| crystal | symmetry | method | ΔEf [eV per atom] | lab value |
|---|---|---|---|---|
| K2AgMnBr6 | C2/m, #12 | r²SCAN+U+rVV10 | -1.3 | - |
| SrCuScTeSe2 | Cmcm, #63 | r²SCAN+rVV10 | -1.5 | - |
| La2NiGa | P2_1/m, #11 | DFT-r2SCAN | -0.5 | - |
| GdPdIn2 | Cmcm, #63 | DFT-r2SCAN | -0.7 | - |
| Cu3Se8 | R-3, #148 | DFT-r2SCAN | 0.0 | - |
| Ba2PdGa10 | I4/mmm, #139 | DFT-r2SCAN | -0.5 | - |
| TiRhZn | P4mm, #99 | DFT-r2SCAN | -0.6 | - |
| NiCl2·4H2O | P2_1/c, #14 | r²SCAN+U+rVV10 | -1.1 | formation enthalpy = -364.7 kcal/mol for NiCl2(H2O)4 (single crystal, 298 K) |
| RbTeSe | C2, #5 | r²SCAN+rVV10 | -0.8 | - |
| KCe2N3 | P6_3/mmc, #194 | DFT-r2SCAN | -1.3 | - |
| La2AuAl | P2_1/m, #11 | DFT-r2SCAN | -0.6 | - |
| Ba2CoO4 | Cmcm, #63 | r²SCAN+U | -2.1 | - |